amorphous Ta0.87Al0.13O2.37; r2SCAN with HSE06's shift (remark: a learned potential made the glass); calculated Tauc band gap: 4.715 eV; index of refraction (n) for 633 nm light: 2.036